DFT results

monoclinic Al2Te2BrI (space group Cm, No. 8) / optPBE-vdW / lowest optical phonon frequency at Γ (imaginary shown as negative) 33.02 1/cm
rhombohedral CsInO2 (space group R3m, No. 160) / PBEsol / lowest optical phonon frequency at Γ (imaginary shown as negative) 58.49 1/cm / ⟨ε∞⟩ 4.659 / 300 K lattice thermal conductivity (LTC) transverse to the c axis 7.380 W m⁻¹ K⁻¹ / polarization-averaged long-wavelength refractive index 2.159 / optical anisotropy Δn (ne − no) -0.053
rhombohedral Ta2Cr3Mn (space group R-3m, No. 166), lattice parameters set to Ta2V3Mn values / PBEsol / lowest optical phonon frequency at Γ (imaginary shown as negative) 124.9 1/cm
Ga3AlN4 (space group R3m), -0.8% uniaxial strain along [11-20] / PBEsol / lowest optical phonon frequency at Γ (imaginary shown as negative) 102.1 1/cm
trigonal Sn2GePb5 (space group P3m1, No. 156) / HISS / lowest optical phonon frequency at Γ (imaginary shown as negative) 18.00 1/cm
BeCu2BrCl3 (space group Cm) / PBEsol / lowest optical phonon frequency at Γ (imaginary shown as negative) 55.22 1/cm
trigonal GaSnSe3 (space group P-31m, No. 162), +0.75% (0001) biaxial strain / r²SCAN+D3(BJ) / lowest optical phonon frequency at Γ (imaginary shown as negative) 39.39 1/cm
orthorhombic MgCd2Se3 (space group Cmc2_1, No. 36) / PET-OMAD-S (machine-learned potential) / lowest optical phonon frequency at Γ (imaginary shown as negative) 32.94 1/cm